DFT results

With r2SCAN with HSE06 band edges, we obtain for substitutional Si on the N site in Ba3Ir(CN)3 (P63/m) (growth conditions giving the lowest defect formation energy) (remark: further charges may be stable) a formation energy in the +1 charge state with the Fermi level at the valence band maximum of 3.98 eV and a formation energy in the -1 charge state with the Fermi level at the valence band maximum of 3.38 eV.
With r2SCAN, we obtain for the (11-20) surface of AgInS2 (R-3m) (ending in AgInS2 over AgInS2, from the bulk band edges) an EA of 5.2 eV.
With r2SCAN with HSE06 band edges, we obtain for a Mg self-interstitial in MgF2 (Pbcn) (growth conditions giving the lowest defect formation energy) (remark: further charges may be stable) a defect formation energy E^f for a mid-gap Fermi level of -1.74 eV.
Calculations on P on Al's site in Sr3Al2P4 (C2/c) with r2SCAN with HSE06 band edges (remark: further charges may be stable) yield an emission FWHM at room temperature for electron capture in charge state +2 of 0.38 eV.